DFT results

At the HSE06 level, Rb3LaCl6 (space group R-3) shows a calculated bandgap of 6.49 eV.

According to HSE06, Cu2In (space group Cmcm) (under an applied pressure of 4 GPa) has a calculated bandgap of 0.00 eV.

At the HSE06+D3(BJ) level, CaCdAsCl (space group R-3m) shows a calculated bandgap of 1.93 eV.

According to HSE06, KMg4As3 (space group R-3m) has a calculated bandgap of 1.52 eV.

At the WC level, Sr4BaS5 (space group I4/mmm) shows a calculated bandgap of 2.22 eV.

At the PBEsol+SOC level, Hf2TaS2Se4 (space group P3m1) shows a calculated bandgap of 0.00 eV.

According to HSE06, Rb2PtSe2 (space group Immm) (biaxially strained by +3.6% in the (100) plane) has a calculated bandgap of 1.98 eV.

At the revTPSS level, VAu (space group P4/nmm) (under an applied pressure of 16 GPa) shows a calculated bandgap of 0.00 eV.

According to PBEsol, In2Ga3P3Bi2 (space group R3m) has a calculated bandgap of 0.00 eV.

According to rVV10, TaZrS3Te (space group P3m1) (in the TaMoS3Te lattice) has a calculated bandgap of 0.00 eV.

According to PBEsol, Ga3AlAsP3 (space group Pmm2) has a calculated bandgap of 1.28 eV.

At the vdW-DF-cx level, MnPdNi4 (space group F-43m) shows a calculated bandgap of 0.00 eV.